Computed values

Compound, System, Functional, Remark, Result
amorphous InGaZnO4 with a low mass density of 5.53 g cm⁻³, "In atom (bonded to 5 O at 2.11 to 2.17 Å), quenched sample no. 4, free of defects", HSE06 on r²SCAN geometries, "such values missed their lab check, which had only other elements; a learned potential made the glass", ¹¹⁵In NMR quadrupolar coupling parameter C_Q 191 MHz
amorphous In-Ga-Zn-O (In:Ga:Zn = 10:1:1), "In atom (bonded to 5 O; 3.82 Å from the defect) at an O vacancy (charge +2; the missing O was bonded to 3 In; nearest metals In at 1.9 Å, In at 2.2 Å, In at 2.6 Å, In at 3.5 Å and In at 3.7 Å)", LAK on r²SCAN geometries, "such values missed their lab check, which had only other elements; a learned potential made the glass; the structure isn't a minimum in HSE06; includes a lasting rearrangement of the glass", ¹¹⁵In NMR quadrupolar coupling parameter C_Q -216 MHz
glassy In2O3, "In atom (bonded to 6 O; 3.84 Å from the defect) at interstitial H (charge -1; as H on metal; nearest metals In at 1.9 Å, In at 1.9 Å, In at 2.6 Å, In at 2.6 Å and In at 3.8 Å)", LAK on r²SCAN geometries, "such values missed their lab check, which had only other elements; a learned potential made the glass; usually not the lowest form at this charge", ¹¹⁵In NMR quadrupolar coupling parameter C_Q 328 MHz
amorphous In-Ga-Zn oxide (In:Ga:Zn = 2:1:1), "In atom (bonded to 5 O at 2.02 to 2.40 Å), defect-free, quenched sample 7", LAK on r²SCAN geometries, "such values missed their lab check, which had only other elements; a learned potential made the glass", ¹¹⁵In NMR quadrupolar coupling parameter C_Q -342 MHz
amorphous In-Ga-Zn-O (In:Ga:Zn = 5:1:3), "In atom (bonded to 6 O; 2.74 Å from the defect) at interstitial H (charge -1; as a hydroxyl; nearest metals Zn at 2.3 Å, Zn at 2.6 Å, Zn at 2.6 Å, In at 2.7 Å and Ga at 3.0 Å)", HSE06 on r²SCAN geometries, "such values missed their lab check, which had only other elements; a learned potential made the glass; it may ionize in a larger cell; metals trap two of the electrons, and in HSE06 such forms are almost never as stable as charge +1", ¹¹⁵In NMR quadrupolar coupling parameter C_Q -54 MHz
amorphous In-Ga-Zn-O (In:Ga:Zn = 3:1:1), "In atom (bonded to 5 O at 2.02 to 2.48 Å), quenched sample no. 4, free of defects", HSE06 on r²SCAN geometries, "such values missed their lab check, which had only other elements; a learned potential made the glass", ¹¹⁵In NMR quadrupolar coupling parameter C_Q -274 MHz
amorphous In-Ga-Zn-O (In:Ga:Zn = 4:1:1), "In atom (bonded to 6 O at 2.06 to 2.43 Å) (the lower in coupling of 2 such), quenched sample no. 3, free of defects", LAK on r²SCAN geometries, "such values missed their lab check, which had only other elements; a learned potential made the glass", ¹¹⁵In NMR quadrupolar coupling parameter C_Q -253 MHz
amorphous In-Ga-Zn oxide (In:Ga:Zn = 1:1:2), "In atom (neighbours O at 2.02, 2.06 and 2.06 Å; H at 1.79 Å; nearest metal Ga at 3.16 Å; 1.79 Å from the defect) at an O vacancy holding two H (charge 0; as two H on metals; the missing O was bonded to 1 In, 1 Ga and 2 Zn; nearest metals In at 1.9 Å, Zn at 2.4 Å, Zn at 2.4 Å, Ga at 2.7 Å and Zn at 3.4 Å)", r²SCAN, "such values missed their lab check, which had only other elements; a learned potential made the glass; includes a lasting rearrangement of the glass", ¹¹⁵In NMR quadrupolar coupling parameter C_Q -193 MHz; electric field gradient asymmetry parameter 0.77
amorphous In-Ga-Zn-O (In:Ga:Zn = 5:1:6), "In atom (with a share of the trapped electrons; neighbours O at 2.22, 2.27, 2.31 and 2.62 Å; nearest metal Zn at 2.91 Å; 2.6 Å from the defect) at an O vacancy holding one H (charge -1; as H on metal; the missing O was bonded to 4 In; nearest metals In at 1.7 Å, In at 2.2 Å, In at 2.3 Å, In at 2.6 Å and In at 3.7 Å)", r²SCAN, "such values missed their lab check, which had only other elements; a learned potential made the glass; it may ionize in a larger cell; metals trap two of the electrons, and in HSE06 such forms are almost never as stable as charge +1; the sign means little, as η is near 1", ¹¹⁵In NMR quadrupolar coupling parameter C_Q 154 MHz; electric field gradient asymmetry parameter 0.90
amorphous In-Ga-O with In:Ga = 3:1, "In atom (bonded to 5 O at 2.07 to 2.29 Å) (the higher in coupling of 2 such), quenched sample no. 2, free of defects", r²SCAN, "such values missed their lab check, which had only other elements; a learned potential made the glass", ¹¹⁵In NMR quadrupolar coupling parameter C_Q 227 MHz; electric field gradient asymmetry parameter 0.66
amorphous In-Ga oxide (In:Ga = 2:1), "In atom (bonded to 6 O; 3.95 Å from the defect) at interstitial H (charge -1; as H on metal; nearest metals In at 1.9 Å, In at 1.9 Å, In at 2.8 Å, In at 3.0 Å and In at 3.3 Å)", LAK on r²SCAN geometries, "such values missed their lab check, which had only other elements; a learned potential made the glass; usually not the lowest form at this charge; includes a lasting rearrangement of the glass", ¹¹⁵In NMR quadrupolar coupling parameter C_Q 205 MHz
amorphous In-Ga-Zn-O (In:Ga:Zn = 3:1:2), "In atom (bonded to 5 O; 3.58 Å from the defect) at an O vacancy (charge +2; the missing O was bonded to 2 In and 2 Zn; nearest metals Zn at 1.9 Å, In at 2.2 Å, In at 2.3 Å, Zn at 2.5 Å and In at 3.6 Å)", HSE06 on r²SCAN geometries, "such values missed their lab check, which had only other elements; a learned potential made the glass", ¹¹⁵In NMR quadrupolar coupling parameter C_Q 274 MHz